DFT results

Calculations on scheelite-type calcium molybdenum oxide [I41/a] (temperature: 300, mass of: Ca, mass: 87.6) with Boltzmann equation in the hybrid HSE06, with Ca's mass set to 87.6 yield an average κL at 300 K (HSE06 BTE, one element's mass modified) of 2.86 W/(m K), a lattice thermal conductivity along the most conductive direction at 300 K from the Boltzmann transport equation (HSE06, atomic mass of one element changed) of 2.96 W/(m K), a phonon thermal conductivity κph in the lowest-κ direction at 300 K, from the Boltzmann equation with the HSE06 hybrid functional and a modified mass for one element of 2.64 W/(m K), a κph along the most conductive direction divided by κph along the least conductive at 300 K (Peierls–Boltzmann equation, HSE06, one element's mass artificially changed) of 1.12, an average κL without isotope scattering at 300 K (HSE06 BTE, one element's mass modified) of 2.89 W/(m K) and a phonon ⟨Γ/ω⟩ at 300 K (HSE06, BTE, modified mass for one element) of 2.64 %.
With Boltzmann equation in the hybrid HSE06, with Au's mass set to 63.5, we obtain for Au1 Lu1 O2 [R-3m] (temperature: 300, mass of: Au, mass: 63.5) an average κL at 300 K (HSE06 BTE, one element's mass modified) of 20.01 W/(m K), a lattice thermal conductivity along the most conductive direction at 300 K from the Boltzmann transport equation (HSE06, atomic mass of one element changed) of 24.19 W/(m K), a phonon thermal conductivity κph in the lowest-κ direction at 300 K, from the Boltzmann equation with the HSE06 hybrid functional and a modified mass for one element of 17.93 W/(m K), a κph along the most conductive direction divided by κph along the least conductive at 300 K (Peierls–Boltzmann equation, HSE06, one element's mass artificially changed) of 1.35, an average κL without isotope scattering at 300 K (HSE06 BTE, one element's mass modified) of 20.02 W/(m K) and a phonon ⟨Γ/ω⟩ at 300 K (HSE06, BTE, modified mass for one element) of 1.70 %.
With Boltzmann equation in the hybrid HSE06, with Ga's mass set to 114.8, we obtain for Ag2 Ga1 In1 O4 [P2/m] (temperature: 300, mass of: Ga, mass: 114.8) an average κL at 300 K (HSE06 BTE, one element's mass modified) of 13.33 W/(m K), a lattice thermal conductivity along the most conductive direction at 300 K from the Boltzmann transport equation (HSE06, atomic mass of one element changed) of 21.36 W/(m K), a phonon thermal conductivity κph in the lowest-κ direction at 300 K, from the Boltzmann equation with the HSE06 hybrid functional and a modified mass for one element of 8.70 W/(m K), a κph along the most conductive direction divided by κph along the least conductive at 300 K (Peierls–Boltzmann equation, HSE06, one element's mass artificially changed) of 2.45, an average κL without isotope scattering at 300 K (HSE06 BTE, one element's mass modified) of 13.42 W/(m K) and a phonon ⟨Γ/ω⟩ at 300 K (HSE06, BTE, modified mass for one element) of 2.24 %.
With Boltzmann equation in the hybrid HSE06, with As's mass set to 121.8, we obtain for As1 In1 Mg2 N4 [Pmn21] (temperature: 300, grain: 20, mass of: As, mass: 121.8) an average κL at 300 K (HSE06 BTE, one element's mass modified) of 41.33 W/(m K), a lattice thermal conductivity along the most conductive direction at 300 K from the Boltzmann transport equation (HSE06, atomic mass of one element changed) of 47.85 W/(m K), a phonon thermal conductivity κph in the lowest-κ direction at 300 K, from the Boltzmann equation with the HSE06 hybrid functional and a modified mass for one element of 31.69 W/(m K), a κph along the most conductive direction divided by κph along the least conductive at 300 K (Peierls–Boltzmann equation, HSE06, one element's mass artificially changed) of 1.51, an average κL without isotope scattering at 300 K (HSE06 BTE, one element's mass modified) of 41.93 W/(m K) and a phonon ⟨Γ/ω⟩ at 300 K (HSE06, BTE, modified mass for one element) of 0.52 %.
Calculations on ilmenite-type lithium metaarsenate (temperature: 300, mass of: Li, mass: 24.3) with Boltzmann equation in the hybrid HSE06, with Li's mass set to 24.3 yield an average κL at 300 K (HSE06 BTE, one element's mass modified) of 13.30 W/(m K), a lattice thermal conductivity along the most conductive direction at 300 K from the Boltzmann transport equation (HSE06, atomic mass of one element changed) of 18.14 W/(m K), a phonon thermal conductivity κph in the lowest-κ direction at 300 K, from the Boltzmann equation with the HSE06 hybrid functional and a modified mass for one element of 3.62 W/(m K), a κph along the most conductive direction divided by κph along the least conductive at 300 K (Peierls–Boltzmann equation, HSE06, one element's mass artificially changed) of 5.01, an average κL without isotope scattering at 300 K (HSE06 BTE, one element's mass modified) of 13.42 W/(m K) and a phonon ⟨Γ/ω⟩ at 300 K (HSE06, BTE, modified mass for one element) of 2.40 %.
Calculations on Mo2 O8 Sn1 [P2/c] (temperature: 300, mass of: Mo, mass: 183.8) with Boltzmann equation in the hybrid HSE06, with Mo's mass set to 183.8 yield an average κL at 300 K (HSE06 BTE, one element's mass modified) of 5.81 W/(m K), a lattice thermal conductivity along the most conductive direction at 300 K from the Boltzmann transport equation (HSE06, atomic mass of one element changed) of 6.96 W/(m K), a phonon thermal conductivity κph in the lowest-κ direction at 300 K, from the Boltzmann equation with the HSE06 hybrid functional and a modified mass for one element of 5.00 W/(m K), a κph along the most conductive direction divided by κph along the least conductive at 300 K (Peierls–Boltzmann equation, HSE06, one element's mass artificially changed) of 1.39, an average κL without isotope scattering at 300 K (HSE06 BTE, one element's mass modified) of 5.90 W/(m K) and a phonon ⟨Γ/ω⟩ at 300 K (HSE06, BTE, modified mass for one element) of 1.72 %.
Calculations on Be1 Mg1 S2 [I-42d] (temperature: 300, grain: 20, mass of: S, mass: 127.6) with Boltzmann equation in the hybrid HSE06, with S's mass set to 127.6 yield an average κL at 300 K (HSE06 BTE, one element's mass modified) of 22.13 W/(m K), a lattice thermal conductivity along the most conductive direction at 300 K from the Boltzmann transport equation (HSE06, atomic mass of one element changed) of 23.53 W/(m K), a phonon thermal conductivity κph in the lowest-κ direction at 300 K, from the Boltzmann equation with the HSE06 hybrid functional and a modified mass for one element of 19.33 W/(m K), a κph along the most conductive direction divided by κph along the least conductive at 300 K (Peierls–Boltzmann equation, HSE06, one element's mass artificially changed) of 1.22, an average κL without isotope scattering at 300 K (HSE06 BTE, one element's mass modified) of 23.60 W/(m K) and a phonon ⟨Γ/ω⟩ at 300 K (HSE06, BTE, modified mass for one element) of 0.54 %.
With Boltzmann equation in the hybrid HSE06, with O's mass set to 4, we obtain for cubic BaSnO3 [Pm-3m] (temperature: 300, mass of: O, mass: 4.0) an average κL at 300 K (HSE06 BTE, one element's mass modified) of 12.81 W/(m K), a lattice thermal conductivity along the most conductive direction at 300 K from the Boltzmann transport equation (HSE06, atomic mass of one element changed) of 12.81 W/(m K), a phonon thermal conductivity κph in the lowest-κ direction at 300 K, from the Boltzmann equation with the HSE06 hybrid functional and a modified mass for one element of 12.81 W/(m K), a κph along the most conductive direction divided by κph along the least conductive at 300 K (Peierls–Boltzmann equation, HSE06, one element's mass artificially changed) of 1.00, an average κL without isotope scattering at 300 K (HSE06 BTE, one element's mass modified) of 13.28 W/(m K) and a phonon ⟨Γ/ω⟩ at 300 K (HSE06, BTE, modified mass for one element) of 2.21 %.
Calculations on S1 Se3 Zn4 [P-43m] (temperature: 300, mass of: S, mass: 79.0) with Boltzmann equation in the hybrid HSE06, with S's mass set to 79 yield an average κL at 300 K (HSE06 BTE, one element's mass modified) of 16.44 W/(m K), a lattice thermal conductivity along the most conductive direction at 300 K from the Boltzmann transport equation (HSE06, atomic mass of one element changed) of 16.44 W/(m K), a phonon thermal conductivity κph in the lowest-κ direction at 300 K, from the Boltzmann equation with the HSE06 hybrid functional and a modified mass for one element of 16.44 W/(m K), a κph along the most conductive direction divided by κph along the least conductive at 300 K (Peierls–Boltzmann equation, HSE06, one element's mass artificially changed) of 1.00, an average κL without isotope scattering at 300 K (HSE06 BTE, one element's mass modified) of 17.30 W/(m K) and a phonon ⟨Γ/ω⟩ at 300 K (HSE06, BTE, modified mass for one element) of 0.90 %.
With Boltzmann equation in the hybrid HSE06, with Cu's mass set to 200, we obtain for Cu1 F1 Nb1 O3 [P-1] (temperature: 300, mass of: Cu, mass: 200.0) (remark: without scattering by spins) an average κL at 300 K (HSE06 BTE, one element's mass modified) of 6.15 W/(m K), a lattice thermal conductivity along the most conductive direction at 300 K from the Boltzmann transport equation (HSE06, atomic mass of one element changed) of 7.89 W/(m K), a phonon thermal conductivity κph in the lowest-κ direction at 300 K, from the Boltzmann equation with the HSE06 hybrid functional and a modified mass for one element of 3.32 W/(m K), a κph along the most conductive direction divided by κph along the least conductive at 300 K (Peierls–Boltzmann equation, HSE06, one element's mass artificially changed) of 2.37, an average κL without isotope scattering at 300 K (HSE06 BTE, one element's mass modified) of 6.20 W/(m K) and a HSE06 phonon BTE thermal conductivity in the a direction at 300 K with a modified mass for one atomic species of 6.36 W/(m K).
With Boltzmann equation in the hybrid HSE06, with Ba's mass set to 87.6, we obtain for double perovskite Ba2NiMoO6 [Fm-3m] (temperature: 300, mass of: Ba, mass: 87.6) (remark: without scattering by spins) an average κL at 300 K (HSE06 BTE, one element's mass modified) of 6.78 W/(m K), a lattice thermal conductivity along the most conductive direction at 300 K from the Boltzmann transport equation (HSE06, atomic mass of one element changed) of 6.78 W/(m K), a phonon thermal conductivity κph in the lowest-κ direction at 300 K, from the Boltzmann equation with the HSE06 hybrid functional and a modified mass for one element of 6.78 W/(m K), a κph along the most conductive direction divided by κph along the least conductive at 300 K (Peierls–Boltzmann equation, HSE06, one element's mass artificially changed) of 1.00, an average κL without isotope scattering at 300 K (HSE06 BTE, one element's mass modified) of 6.89 W/(m K) and a HSE06 phonon BTE thermal conductivity in the a direction at 300 K with a modified mass for one atomic species of 6.78 W/(m K).
Calculations on chalcopyrite magnesium silicon arsenide (temperature: 300, mass of: As, mass: 31.0) with Boltzmann equation in the hybrid HSE06, with As's mass set to 31 yield an average κL at 300 K (HSE06 BTE, one element's mass modified) of 21.35 W/(m K), a lattice thermal conductivity along the most conductive direction at 300 K from the Boltzmann transport equation (HSE06, atomic mass of one element changed) of 21.40 W/(m K), a phonon thermal conductivity κph in the lowest-κ direction at 300 K, from the Boltzmann equation with the HSE06 hybrid functional and a modified mass for one element of 21.25 W/(m K), a κph along the most conductive direction divided by κph along the least conductive at 300 K (Peierls–Boltzmann equation, HSE06, one element's mass artificially changed) of 1.01, an average κL without isotope scattering at 300 K (HSE06 BTE, one element's mass modified) of 21.79 W/(m K) and a phonon ⟨Γ/ω⟩ at 300 K (HSE06, BTE, modified mass for one element) of 0.67 %.
Calculations on Nd2Pt2O7 [Fd-3m] (temperature: 300, mass of: Pt, mass: 118.7) with Boltzmann equation in the hybrid HSE06, with Pt's mass set to 118.7 yield an average κL at 300 K (HSE06 BTE, one element's mass modified) of 13.59 W/(m K), a lattice thermal conductivity along the most conductive direction at 300 K from the Boltzmann transport equation (HSE06, atomic mass of one element changed) of 13.59 W/(m K), a phonon thermal conductivity κph in the lowest-κ direction at 300 K, from the Boltzmann equation with the HSE06 hybrid functional and a modified mass for one element of 13.59 W/(m K), a κph along the most conductive direction divided by κph along the least conductive at 300 K (Peierls–Boltzmann equation, HSE06, one element's mass artificially changed) of 1.00, an average κL without isotope scattering at 300 K (HSE06 BTE, one element's mass modified) of 13.77 W/(m K) and a phonon ⟨Γ/ω⟩ at 300 K (HSE06, BTE, modified mass for one element) of 1.41 %.
Calculations on Hf5 K4 O12 [P-3m1] (temperature: 300, mass of: K, mass: 156.4) with Boltzmann equation in the hybrid HSE06, with K's mass set to 156.4 yield an average κL at 300 K (HSE06 BTE, one element's mass modified) of 3.56 W/(m K), a lattice thermal conductivity along the most conductive direction at 300 K from the Boltzmann transport equation (HSE06, atomic mass of one element changed) of 3.97 W/(m K), a phonon thermal conductivity κph in the lowest-κ direction at 300 K, from the Boltzmann equation with the HSE06 hybrid functional and a modified mass for one element of 2.73 W/(m K), a κph along the most conductive direction divided by κph along the least conductive at 300 K (Peierls–Boltzmann equation, HSE06, one element's mass artificially changed) of 1.45, an average κL without isotope scattering at 300 K (HSE06 BTE, one element's mass modified) of 3.58 W/(m K) and a phonon ⟨Γ/ω⟩ at 300 K (HSE06, BTE, modified mass for one element) of 2.49 %.
With Boltzmann equation in the hybrid HSE06, with Cr's mass set to 32.1, we obtain for Cr1 La2 O6 [C2/c] (temperature: 300, mass of: Cr, mass: 32.1) an average κL at 300 K (HSE06 BTE, one element's mass modified) of 1.87 W/(m K), a lattice thermal conductivity along the most conductive direction at 300 K from the Boltzmann transport equation (HSE06, atomic mass of one element changed) of 2.31 W/(m K), a phonon thermal conductivity κph in the lowest-κ direction at 300 K, from the Boltzmann equation with the HSE06 hybrid functional and a modified mass for one element of 1.12 W/(m K), a κph along the most conductive direction divided by κph along the least conductive at 300 K (Peierls–Boltzmann equation, HSE06, one element's mass artificially changed) of 2.06, an average κL without isotope scattering at 300 K (HSE06 BTE, one element's mass modified) of 1.87 W/(m K) and a phonon ⟨Γ/ω⟩ at 300 K (HSE06, BTE, modified mass for one element) of 4.48 %.
With Boltzmann equation in the hybrid HSE06, with In's mass set to 69.7, we obtain for Al1 As2 In1 [R3m] (temperature: 300, grain: 20, mass of: In, mass: 69.7) an average κL at 300 K (HSE06 BTE, one element's mass modified) of 31.26 W/(m K), a lattice thermal conductivity along the most conductive direction at 300 K from the Boltzmann transport equation (HSE06, atomic mass of one element changed) of 33.68 W/(m K), a phonon thermal conductivity κph in the lowest-κ direction at 300 K, from the Boltzmann equation with the HSE06 hybrid functional and a modified mass for one element of 26.43 W/(m K), a κph along the most conductive direction divided by κph along the least conductive at 300 K (Peierls–Boltzmann equation, HSE06, one element's mass artificially changed) of 1.27, an average κL without isotope scattering at 300 K (HSE06 BTE, one element's mass modified) of 31.29 W/(m K) and a phonon ⟨Γ/ω⟩ at 300 K (HSE06, BTE, modified mass for one element) of 0.48 %.
Calculations on dirhodium trioxide [R-3c] (temperature: 300, mass of: Rh, mass: 27.0) with Boltzmann equation in the hybrid HSE06, with Rh's mass set to 27 yield an average κL at 300 K (HSE06 BTE, one element's mass modified) of 115.08 W/(m K), a lattice thermal conductivity along the most conductive direction at 300 K from the Boltzmann transport equation (HSE06, atomic mass of one element changed) of 132.14 W/(m K), a phonon thermal conductivity κph in the lowest-κ direction at 300 K, from the Boltzmann equation with the HSE06 hybrid functional and a modified mass for one element of 106.55 W/(m K), a κph along the most conductive direction divided by κph along the least conductive at 300 K (Peierls–Boltzmann equation, HSE06, one element's mass artificially changed) of 1.24, an average κL without isotope scattering at 300 K (HSE06 BTE, one element's mass modified) of 115.72 W/(m K) and a phonon ⟨Γ/ω⟩ at 300 K (HSE06, BTE, modified mass for one element) of 0.19 %.
With Boltzmann equation in the hybrid HSE06, with K's mass set to 156, we obtain for Hf1 K2 O3 [P63/mcm] (temperature: 300, mass of: K, mass: 156.0) an average κL at 300 K (HSE06 BTE, one element's mass modified) of 3.36 W/(m K), a lattice thermal conductivity along the most conductive direction at 300 K from the Boltzmann transport equation (HSE06, atomic mass of one element changed) of 3.84 W/(m K), a phonon thermal conductivity κph in the lowest-κ direction at 300 K, from the Boltzmann equation with the HSE06 hybrid functional and a modified mass for one element of 2.38 W/(m K), a κph along the most conductive direction divided by κph along the least conductive at 300 K (Peierls–Boltzmann equation, HSE06, one element's mass artificially changed) of 1.61, an average κL without isotope scattering at 300 K (HSE06 BTE, one element's mass modified) of 3.39 W/(m K) and a phonon ⟨Γ/ω⟩ at 300 K (HSE06, BTE, modified mass for one element) of 2.24 %.
With Boltzmann equation in the hybrid HSE06, with Mg's mass set to 65.4, we obtain for ilmenite-type magnesium metagermanate [R-3] (temperature: 300, grain: 20, mass of: Mg, mass: 65.4) an average κL at 300 K (HSE06 BTE, one element's mass modified) of 14.14 W/(m K), a lattice thermal conductivity along the most conductive direction at 300 K from the Boltzmann transport equation (HSE06, atomic mass of one element changed) of 14.88 W/(m K), a phonon thermal conductivity κph in the lowest-κ direction at 300 K, from the Boltzmann equation with the HSE06 hybrid functional and a modified mass for one element of 12.65 W/(m K), a κph along the most conductive direction divided by κph along the least conductive at 300 K (Peierls–Boltzmann equation, HSE06, one element's mass artificially changed) of 1.18, an average κL without isotope scattering at 300 K (HSE06 BTE, one element's mass modified) of 14.56 W/(m K) and a phonon ⟨Γ/ω⟩ at 300 K (HSE06, BTE, modified mass for one element) of 1.39 %.
Calculations on Mg1 Te3 Zn2 [Cc] (temperature: 300, mass of: Mg, mass: 65.4) with Boltzmann equation in the hybrid HSE06, with Mg's mass set to 65.4 yield an average κL at 300 K (HSE06 BTE, one element's mass modified) of 10.83 W/(m K), a lattice thermal conductivity along the most conductive direction at 300 K from the Boltzmann transport equation (HSE06, atomic mass of one element changed) of 11.49 W/(m K), a phonon thermal conductivity κph in the lowest-κ direction at 300 K, from the Boltzmann equation with the HSE06 hybrid functional and a modified mass for one element of 10.41 W/(m K), a κph along the most conductive direction divided by κph along the least conductive at 300 K (Peierls–Boltzmann equation, HSE06, one element's mass artificially changed) of 1.10, an average κL without isotope scattering at 300 K (HSE06 BTE, one element's mass modified) of 11.09 W/(m K) and a phonon ⟨Γ/ω⟩ at 300 K (HSE06, BTE, modified mass for one element) of 1.05 %.
With Boltzmann equation in the hybrid HSE06, with Hf's mass set to 50.9, we obtain for Hf1 O6 V2 [Pbcn] (temperature: 300, mass of: Hf, mass: 50.9) (remark: without scattering by spins) an average κL at 300 K (HSE06 BTE, one element's mass modified) of 4.26 W/(m K), a lattice thermal conductivity along the most conductive direction at 300 K from the Boltzmann transport equation (HSE06, atomic mass of one element changed) of 4.83 W/(m K), a phonon thermal conductivity κph in the lowest-κ direction at 300 K, from the Boltzmann equation with the HSE06 hybrid functional and a modified mass for one element of 3.93 W/(m K), a κph along the most conductive direction divided by κph along the least conductive at 300 K (Peierls–Boltzmann equation, HSE06, one element's mass artificially changed) of 1.23, an average κL without isotope scattering at 300 K (HSE06 BTE, one element's mass modified) of 4.29 W/(m K) and a HSE06 phonon BTE thermal conductivity in the a direction at 300 K with a modified mass for one atomic species of 3.93 W/(m K).
Calculations on wurtsalt ZnZrN2 [P3m1] (temperature: 300, mass of: Zn, mass: 14.0) with Boltzmann equation in the hybrid HSE06, with Zn's mass set to 14 yield an average κL at 300 K (HSE06 BTE, one element's mass modified) of 13.89 W/(m K), a lattice thermal conductivity along the most conductive direction at 300 K from the Boltzmann transport equation (HSE06, atomic mass of one element changed) of 14.20 W/(m K), a phonon thermal conductivity κph in the lowest-κ direction at 300 K, from the Boltzmann equation with the HSE06 hybrid functional and a modified mass for one element of 13.27 W/(m K), a κph along the most conductive direction divided by κph along the least conductive at 300 K (Peierls–Boltzmann equation, HSE06, one element's mass artificially changed) of 1.07, an average κL without isotope scattering at 300 K (HSE06 BTE, one element's mass modified) of 14.13 W/(m K) and a phonon ⟨Γ/ω⟩ at 300 K (HSE06, BTE, modified mass for one element) of 2.59 %.
Calculations on pyrochlore yttrium digermanate (temperature: 300, grain: 20, mass of: Y, mass: 276.0) with Boltzmann equation in the hybrid HSE06, with Y's mass set to 276 yield an average κL at 300 K (HSE06 BTE, one element's mass modified) of 5.17 W/(m K), a lattice thermal conductivity along the most conductive direction at 300 K from the Boltzmann transport equation (HSE06, atomic mass of one element changed) of 5.17 W/(m K), a phonon thermal conductivity κph in the lowest-κ direction at 300 K, from the Boltzmann equation with the HSE06 hybrid functional and a modified mass for one element of 5.17 W/(m K), a κph along the most conductive direction divided by κph along the least conductive at 300 K (Peierls–Boltzmann equation, HSE06, one element's mass artificially changed) of 1.00, an average κL without isotope scattering at 300 K (HSE06 BTE, one element's mass modified) of 5.22 W/(m K) and a phonon ⟨Γ/ω⟩ at 300 K (HSE06, BTE, modified mass for one element) of 2.08 %.
Calculations on As1 Cd1 P1 [Pna21] (temperature: 300, mass of: Cd, mass: 48.0) with Boltzmann equation in the hybrid HSE06, with Cd's mass set to 48 yield an average κL at 300 K (HSE06 BTE, one element's mass modified) of 9.22 W/(m K), a lattice thermal conductivity along the most conductive direction at 300 K from the Boltzmann transport equation (HSE06, atomic mass of one element changed) of 10.58 W/(m K), a phonon thermal conductivity κph in the lowest-κ direction at 300 K, from the Boltzmann equation with the HSE06 hybrid functional and a modified mass for one element of 8.21 W/(m K), a κph along the most conductive direction divided by κph along the least conductive at 300 K (Peierls–Boltzmann equation, HSE06, one element's mass artificially changed) of 1.29, an average κL without isotope scattering at 300 K (HSE06 BTE, one element's mass modified) of 9.28 W/(m K) and a phonon ⟨Γ/ω⟩ at 300 K (HSE06, BTE, modified mass for one element) of 1.16 %.
Calculations on Cu2HgSiSeS3 [Cm] (temperature: 300, mass of: Hg, mass: 65.4) with Boltzmann equation in the hybrid HSE06, with Hg's mass set to 65.4 yield an average κL at 300 K (HSE06 BTE, one element's mass modified) of 2.57 W/(m K), a lattice thermal conductivity along the most conductive direction at 300 K from the Boltzmann transport equation (HSE06, atomic mass of one element changed) of 3.08 W/(m K), a phonon thermal conductivity κph in the lowest-κ direction at 300 K, from the Boltzmann equation with the HSE06 hybrid functional and a modified mass for one element of 1.84 W/(m K), a κph along the most conductive direction divided by κph along the least conductive at 300 K (Peierls–Boltzmann equation, HSE06, one element's mass artificially changed) of 1.67, an average κL without isotope scattering at 300 K (HSE06 BTE, one element's mass modified) of 2.58 W/(m K) and a phonon ⟨Γ/ω⟩ at 300 K (HSE06, BTE, modified mass for one element) of 4.26 %.
With Boltzmann equation in the hybrid HSE06, with Mg's mass set to 40.1, we obtain for magnesium aluminium oxide spinel (temperature: 300, mass of: Mg, mass: 40.1) an average κL at 300 K (HSE06 BTE, one element's mass modified) of 33.33 W/(m K), a lattice thermal conductivity along the most conductive direction at 300 K from the Boltzmann transport equation (HSE06, atomic mass of one element changed) of 33.33 W/(m K), a phonon thermal conductivity κph in the lowest-κ direction at 300 K, from the Boltzmann equation with the HSE06 hybrid functional and a modified mass for one element of 33.33 W/(m K), a κph along the most conductive direction divided by κph along the least conductive at 300 K (Peierls–Boltzmann equation, HSE06, one element's mass artificially changed) of 1.00, an average κL without isotope scattering at 300 K (HSE06 BTE, one element's mass modified) of 34.16 W/(m K) and a phonon ⟨Γ/ω⟩ at 300 K (HSE06, BTE, modified mass for one element) of 0.83 %.
With Boltzmann equation in the hybrid HSE06, with Ti's mass set to 16, we obtain for Sc2TiO5 [Cmc21] (temperature: 300, mass of: Ti, mass: 16.0) an average κL at 300 K (HSE06 BTE, one element's mass modified) of 9.78 W/(m K), a lattice thermal conductivity along the most conductive direction at 300 K from the Boltzmann transport equation (HSE06, atomic mass of one element changed) of 10.58 W/(m K), a phonon thermal conductivity κph in the lowest-κ direction at 300 K, from the Boltzmann equation with the HSE06 hybrid functional and a modified mass for one element of 8.20 W/(m K), a κph along the most conductive direction divided by κph along the least conductive at 300 K (Peierls–Boltzmann equation, HSE06, one element's mass artificially changed) of 1.29, an average κL without isotope scattering at 300 K (HSE06 BTE, one element's mass modified) of 9.78 W/(m K) and a phonon ⟨Γ/ω⟩ at 300 K (HSE06, BTE, modified mass for one element) of 2.11 %.
With Boltzmann equation in the hybrid HSE06, with Sm's mass set to 65.4, we obtain for SmAgO2 [R-3m] (temperature: 300, mass of: Sm, mass: 65.4) an average κL at 300 K (HSE06 BTE, one element's mass modified) of 17.88 W/(m K), a lattice thermal conductivity along the most conductive direction at 300 K from the Boltzmann transport equation (HSE06, atomic mass of one element changed) of 23.94 W/(m K), a phonon thermal conductivity κph in the lowest-κ direction at 300 K, from the Boltzmann equation with the HSE06 hybrid functional and a modified mass for one element of 14.85 W/(m K), a κph along the most conductive direction divided by κph along the least conductive at 300 K (Peierls–Boltzmann equation, HSE06, one element's mass artificially changed) of 1.61, an average κL without isotope scattering at 300 K (HSE06 BTE, one element's mass modified) of 18.24 W/(m K) and a phonon ⟨Γ/ω⟩ at 300 K (HSE06, BTE, modified mass for one element) of 1.40 %.
Calculations on SrMgCrF7 [P21/c] (temperature: 300, mass of: Sr, mass: 137.3) with Boltzmann equation in the hybrid HSE06, with Sr's mass set to 137.3 (remark: without scattering by spins) yield an average κL at 300 K (HSE06 BTE, one element's mass modified) of 1.17 W/(m K), a lattice thermal conductivity along the most conductive direction at 300 K from the Boltzmann transport equation (HSE06, atomic mass of one element changed) of 1.38 W/(m K), a phonon thermal conductivity κph in the lowest-κ direction at 300 K, from the Boltzmann equation with the HSE06 hybrid functional and a modified mass for one element of 1.00 W/(m K), a κph along the most conductive direction divided by κph along the least conductive at 300 K (Peierls–Boltzmann equation, HSE06, one element's mass artificially changed) of 1.38, an average κL without isotope scattering at 300 K (HSE06 BTE, one element's mass modified) of 1.17 W/(m K) and a HSE06 phonon BTE thermal conductivity in the a direction at 300 K with a modified mass for one atomic species of 1.00 W/(m K).
Calculations on LiCaAs [Pnma] (temperature: 300, mass of: Li, mass: 24.0) with Boltzmann equation in the hybrid HSE06, with Li's mass set to 24 yield an average κL at 300 K (HSE06 BTE, one element's mass modified) of 3.69 W/(m K), a lattice thermal conductivity along the most conductive direction at 300 K from the Boltzmann transport equation (HSE06, atomic mass of one element changed) of 4.47 W/(m K), a phonon thermal conductivity κph in the lowest-κ direction at 300 K, from the Boltzmann equation with the HSE06 hybrid functional and a modified mass for one element of 3.20 W/(m K), a κph along the most conductive direction divided by κph along the least conductive at 300 K (Peierls–Boltzmann equation, HSE06, one element's mass artificially changed) of 1.40, an average κL without isotope scattering at 300 K (HSE06 BTE, one element's mass modified) of 3.81 W/(m K) and a phonon ⟨Γ/ω⟩ at 300 K (HSE06, BTE, modified mass for one element) of 1.20 %.
Calculations on defect chalcopyrite manganese gallium sulfide (temperature: 300, grain: 50, mass of: S, mass: 128.0) with Boltzmann equation in the hybrid HSE06, with S's mass set to 128 (remark: without scattering by spins) yield an average κL at 300 K (HSE06 BTE, one element's mass modified) of 7.30 W/(m K), a lattice thermal conductivity along the most conductive direction at 300 K from the Boltzmann transport equation (HSE06, atomic mass of one element changed) of 8.75 W/(m K), a phonon thermal conductivity κph in the lowest-κ direction at 300 K, from the Boltzmann equation with the HSE06 hybrid functional and a modified mass for one element of 6.58 W/(m K), a κph along the most conductive direction divided by κph along the least conductive at 300 K (Peierls–Boltzmann equation, HSE06, one element's mass artificially changed) of 1.33, an average κL without isotope scattering at 300 K (HSE06 BTE, one element's mass modified) of 7.38 W/(m K) and a HSE06 phonon BTE thermal conductivity in the a direction at 300 K with a modified mass for one atomic species of 6.58 W/(m K).
With Boltzmann equation in the hybrid HSE06, with W's mass set to 96, we obtain for double perovskite barium manganese tungstate (temperature: 300, mass of: W, mass: 96.0) (remark: without scattering by spins) an average κL at 300 K (HSE06 BTE, one element's mass modified) of 3.54 W/(m K), a lattice thermal conductivity along the most conductive direction at 300 K from the Boltzmann transport equation (HSE06, atomic mass of one element changed) of 3.54 W/(m K), a phonon thermal conductivity κph in the lowest-κ direction at 300 K, from the Boltzmann equation with the HSE06 hybrid functional and a modified mass for one element of 3.54 W/(m K), a κph along the most conductive direction divided by κph along the least conductive at 300 K (Peierls–Boltzmann equation, HSE06, one element's mass artificially changed) of 1.00, an average κL without isotope scattering at 300 K (HSE06 BTE, one element's mass modified) of 3.55 W/(m K) and a HSE06 phonon BTE thermal conductivity in the a direction at 300 K with a modified mass for one atomic species of 3.54 W/(m K).